{"compound": "ScNiCuSn", "space_group": "F-43m", "method": "r²SCAN", "CIE 1976 lightness": 75, "a* value": 6, "CIE 1976 b* coordinate": 6, "CIELAB chroma C*": 9}
{"compound": "ErMo6Se8", "space_group": "R-3", "method": "r²SCAN", "CIE 1976 lightness": 73, "a* value": 1, "CIE 1976 b* coordinate": 2, "CIELAB chroma C*": 3}
{"compound": "Mn2NiRhN", "space_group": "P4/mmm", "method": "r²SCAN", "CIE 1976 lightness": 80, "a* value": -4, "CIE 1976 b* coordinate": 5, "CIELAB chroma C*": 7}
{"compound": "La2Ag3InGa4", "space_group": "P-4m2", "method": "r²SCAN", "CIE 1976 lightness": 78, "a* value": 2, "CIE 1976 b* coordinate": 1, "CIELAB chroma C*": 2}
{"compound": "Ac3Bi2Te", "space_group": "Immm", "method": "r²SCAN+rVV10", "CIE 1976 lightness": 64, "a* value": 1, "CIE 1976 b* coordinate": -3, "CIELAB chroma C*": 3}
{"compound": "Y2Pd3GaAl4", "space_group": "P-4m2", "method": "r²SCAN", "CIE 1976 lightness": 79, "a* value": 6, "CIE 1976 b* coordinate": 10, "CIELAB chroma C*": 12}
{"compound": "CeFeGe3", "space_group": "I4mm", "method": "r²SCAN", "CIE 1976 lightness": 77, "a* value": -3, "CIE 1976 b* coordinate": 2, "CIELAB chroma C*": 4}
{"compound": "Ca4RuAg", "space_group": "C2/c", "method": "r²SCAN", "CIE 1976 lightness": 81, "a* value": 1, "CIE 1976 b* coordinate": 6, "CIELAB chroma C*": 6}
{"compound": "YPd8Pt4", "space_group": "I4/mmm", "method": "r²SCAN", "CIE 1976 lightness": 82, "a* value": 2, "CIE 1976 b* coordinate": 3, "CIELAB chroma C*": 4}
{"compound": "TiNi6Ga", "space_group": "P4/mmm", "method": "r²SCAN", "CIE 1976 lightness": 85, "a* value": 3, "CIE 1976 b* coordinate": 3, "CIELAB chroma C*": 5}
{"compound": "Mg4TiTa3N8", "space_group": "R-3m", "method": "r²SCAN", "CIE 1976 lightness": 43, "a* value": 3, "CIE 1976 b* coordinate": -26, "CIELAB chroma C*": 26}
{"compound": "SrNi2SnSb", "space_group": "P4/nmm", "method": "r²SCAN", "CIE 1976 lightness": 72, "a* value": 6, "CIE 1976 b* coordinate": 17, "CIELAB chroma C*": 18}
{"compound": "Zr4GaAsN2", "space_group": "P-6m2", "method": "r²SCAN", "CIE 1976 lightness": 77, "a* value": 3, "CIE 1976 b* coordinate": -4, "CIELAB chroma C*": 4}
{"compound": "LaAg2In3", "space_group": "C2/m", "method": "r²SCAN", "CIE 1976 lightness": 83, "a* value": 2, "CIE 1976 b* coordinate": 3, "CIELAB chroma C*": 4}
{"compound": "Pd3Bi4", "space_group": "C2/m", "method": "r²SCAN", "CIE 1976 lightness": 86, "a* value": -2, "CIE 1976 b* coordinate": 7, "CIELAB chroma C*": 7}
{"compound": "Ca2Rh4PtB4", "space_group": "Fmmm", "method": "r²SCAN", "CIE 1976 lightness": 77, "a* value": 1, "CIE 1976 b* coordinate": 10, "CIELAB chroma C*": 10}